DFT results

indium germanide (In2Ge) (P-3) by r²SCAN => net spin moment 0.00 μB per atom
cobalt palladium platinum germanide (Co2PdPtGe2) (Amm2) by PBEsol => G 28 GPa, Young's modulus E 81 GPa
MgCdS2 (Pna21) by r²SCAN+rVV10 => net spin moment 0.00 μB per atom
SrHf2O5 (Immm) by r²SCAN => E_form -3.53 eV atom⁻¹
ZnSi2O5 (P21) by r²SCAN => net spin moment 0.00 μB per atom
intermetallic MnPd (P21/c), (12-1) surface plane by r²SCAN => E_vac − E_F 4.33 eV
MnPdF4 (R-3) by r²SCAN+U => theoretical minimum vertical gap between the valence and conduction bands 1.38 eV
NiCoMnMo4B7N7Se2S6Cl6 (P-3), (0001) surface plane by r²SCAN+rVV10 => surface energy γ 0.11 J m-2